compound  space group  system  method  remark  result  observed
tetragonal CdMgS4Zn2  I-42m  -  r²SCAN+rVV10  -  formation energy -1.1 eV/atom  -
trigonal SSc6Se2  P-31m  -  r²SCAN+rVV10  -  largest atomic moment 0.30 μB; magnetisation 0.00 T; size of the spin polarisation at Fermi level 0.00 %; lead of parallel spins over the best other order -12 meV per magnetic atom  -
trigonal Fe5Ge  P-3m1  (01-11) slab  DFT (r2SCAN)  -  surface energy 2.2 J/m2  -
orthorhombic PtSiTi  Pnma  (101) slab  r²SCAN+rVV10  -  surface energy 2.6 J/m2  -
CdI2-type S2Si  -  -  rev-vdW-DF2  -  calculated least direct gap 1.94 eV  -
Pb2ZrTiO6  P4mm  -  r²SCAN+rVV10  -  density 7.95 g/cm³; energy above competing phases 18 meV/atom; cohesive energy 6.10 eV/atom  -
monoclinic Ca4Nb2O9  P21/c  -  hybrid DFT (HSE06)  -  calculated band gap 5.0 eV  -
tetragonal B2GeMo5  I4/mcm  (001) slab  DFT (r2SCAN)  on the Mo side of (001), with the saddle 0.33 eV below the gas  barrier to splitting gaseous NH3 in r2SCAN 0.00 eV  -
orthorhombic Ce2Te5  Cmcm  -  r²SCAN+rVV10  the magnetic order is undecided  net magnetic moment 0.3 μB/atom  -
orthorhombic SnTe4Zr  Cmc21  -  vdW-DF3-opt2  with spin-orbit coupling  energy above competing phases 41 meV/atom  -
monoclinic Cu2GeHgSSe3  Cm  -  r²SCAN+rVV10  -  elongation of the equilibrium shape 1.01; flatness of the equilibrium shape 1.162; share of the equilibrium shape on its main form of face 24 %; mean surface energy of the equilibrium shape 0.54 J/m²; formation energy of a 5 nm particle -0.213 eV per atom; sphericity of the equilibrium shape 0.94  -
scheelite-type BaMoO4  I41/a  -  a search for hops corrected in HSE06 (with a learned potential, which alone relaxed some or all structures)  -  migration barrier for interstitial Cu along the easiest path, by HSE06 0.567 eV  -
KPt5  P6/mmm  (20-21) surface  DFT (r2SCAN)  -  work function 4.3 eV  -
PdTe7Se32  P1  -  r²SCAN+rVV10  -  formation energy 0.1 eV/atom  -
tetragonal Au3Cu4Zn  P4/mmm  (112) slab  DFT (r2SCAN)  -  work function 4.9 eV  -
rhombohedral Al3CrO8Zn2  R-3m  ion: Cu, by: interstitial, directions: 1  a learned potential (on structures that it relaxed and DFT didn't)  -  migration barrier for interstitial Cu along the easiest path, by a learned potential 0.473 eV  -
orthorhombic Co2MgMn2O8  Imm2  -  r²SCAN+U  -  calculated band gap 2.0 eV  -
LiCrSi2O6  C2/c  (110) surface  r²SCAN+U  -  surface energy 1.1 J/m2  -
tetragonal Be2GeP4Sn  I-4  -  hybrid DFT (HSE06)  -  calculated least direct gap 1.83 eV; density 3.73 g/cm³; energy above competing phases 18 meV/atom  -
monoclinic Br8K2Sr3  C2  -  DFT (r2SCAN)  -  net magnetic moment 0.0 μB/atom  -
cubic Ba2CaMoO6  Fm-3m  (100) slab  HSE06, as a correction to r²SCAN+rVV10  edges about 0.4 eV deeper on a face of like energy  ionisation energy by HSE06 5.86 eV; electron affinity by HSE06 2.38 eV  -
rhombohedral CaO3Ti  R-3  -  hybrid DFT (HSE06)  -  calculated least direct gap 5.43 eV  CaO3Ti (orthorhombic perovskite, Pnma): smallest direct gap = 3.5 eV (Gamma-Gamma, approximate)
orthorhombic AuCd3Pd4  Pmmm  -  DFT (r2SCAN)  -  bulk modulus 137 GPa  -
orthorhombic AsHgS3Tl  Cmce  -  hybrid DFT (HSE06)  -  calculated least direct gap 2.47 eV  -